First-principles data

crystal  space group  case  method  remark  average magnitude of the atomic magnetic moments [μ_B]  highest absolute value of the atom-resolved magnetic moments m_i [μ_B]
Cu  #225  random substitution of copper by manganese, 2.9 per 100 host sites, ferromagnetic initial configuration  r2SCAN on PBEsol geometries  from only two cells; this functional tends to overestimate metals' moments  0.12  3.89
AlCo  #221  random substitution of cobalt by aluminum, 6.1 per 100 lattice sites, i.e. 12% of the Co sublattice, ferromagnetic initialization  r2SCAN on PBEsol geometries  this functional tends to overestimate metals' moments  0.23  0.82